Simulation summary

According to LDA, Ruddlesden-Popper Ca5Sn4O13 (stress-free) (remark: not checked against measurements) has an energy relative to 4 perovskite CaSnO3 + 1 rock-salt CaO of 154.9 meV per formula unit.